First-principles data

N at the Σ3 (112)[1-10] symmetric tilt grain boundary (coherent twin) in bcc W, interstitial, 2.71 solute atoms per nm² by PBEsol+SOC + Landauer transport (remark: the same calculation in r2SCAN missed its lab check on pure metals' clean boundaries; may not be converged) → solute-induced increase in specific grain boundary resistance 0.13 fΩ m², RA 1.32 fΩ m², R̄ 50.8 %, area-normalised Landauer conductance, G/A 0.3839 ×10¹⁵ S/m²